Computed values

Within BEEF-vdW on rev-vdW-DF2 geometries, an ordered monolayer of the phosphonic acid C10H6F17O3P (R-PO(OH)2 → RPO3H* + H*, R = 1H,1H,2H,2H-perfluorodecyl, H* on a surface anion) on pristine (0001) surface of hexagonal La2O3 (packing density 2.99 molecules/nm², 2 per supercell) (remark: this kind of calculation missed its lab check; such changes were mostly too negative; protons moved, so the layer isn't quite the equation's product; includes a rearrangement of the surface) is found to have a change in work function on coating (the step in the vacuum level, with no band bending) of 1.33 eV.
Within ωB97M-V//r²SCAN+rVV10, the etch step *Ga + *OH + HF(g) + NH3(g) → *Ga-F + H2O(g) + NH3(g) (HF turning OH into H2O, with NH3 as the proton's relay) on OH/H-terminated GaAs(110) (OH on every top Ga, H on every top As) (1.35 nm² supercell) (remark: not checked against measurements; the surface is metastable, as it has a lower form) is found to have a co-adsorption energy of both molecules before reaction (negative if bound) of -1.18 eV, a reaction energy (from the separated reactants to the separated products) of -0.38 eV, a reaction energy (from the separated reactants to the adsorbed products, before desorption) of -1.51 eV and a desorption energy of both gaseous products of 1.14 eV.
an As vacancy near the interface of Al2O3 on As-terminated In0.5Ga0.5As(001) (6.8 Å into the In0.5Ga0.5As from interface 1, the upper As-terminated (001) face of In0.5Ga0.5As against Al2O3, at a site bonded to 2 Ga + 2 In) was studied in HISS (remark: one site in one model; the defect moves or rebonds away from this site; includes a wider rearrangement of the stack; not converged with the cell's size; the same calculation in HSE06 missed its lab check), where its effective correlation energy U (charge -2) equals -0.43 eV.
Ca diffusion via vacancies in ruthenium monosilicide in No. 221 (occupying the Ru lattice site, associated with a missing Ru atom) was studied in r2SCAN (remark: this method missed its lab check; may not be converged with the cell's size; an upper bound), where its activation energy of diffusion at a fixed vacancy concentration equals 2.92 eV.